[DFT (r2SCAN)] amorphous InGaZnO4 (cooled at 3 K/ps), O atom (bonded to 2 In, 1 Ga and 1 Zn; to 2 In and 1 Ga without the defect; 3.56 Å from the defect) at interstitial H (charge -1; as a hydroxyl; nearest metals Ga at 2.4 Å, Zn at 2.6 Å, Ga at 2.6 Å, In at 2.7 Å and In at 2.9 Å) (remark: not checked against measurements; a learned potential made the glass; metals trap two of the electrons, and in HSE06 such forms are almost never as stable as charge +1; includes a lasting rearrangement of the glass; without the cell's charged background, about 0.2 eV higher per unit of positive charge; with the core hole its sign may differ): initial-state O 1s binding energy relative to the average for oxygen in the defect-free film = 0.18 eV, O 1s binding energy shift in the initial-state approximation, relative to the same atom without the defect = -0.12 eV
[harmonic transition-state theory on rev-vdW-DF2] the reaction Mo(CH2CHCH2)Cp(CO)2* → Mo(CH2CHCH2)(CO)2* + (Cp)* on Mo(110) precovered with 11.4 H per nm², 1.75 nm² cell (remark: this method missed its lab check on clean surfaces' barriers; an adsorbed state may be short-lived; a lower path may have been missed; only an estimate, as no saddle converged; may be too fast, as any rise to the separated fragments isn't counted; DFT didn't follow the whole path): log10 of the rate constant of the forward reaction in s⁻¹ at 200 °C = -22.9, log10 of the rate constant of the forward reaction in s⁻¹ at 300 °C = -16.4, log10 of the rate constant of the forward reaction in s⁻¹ at 400 °C = -11.9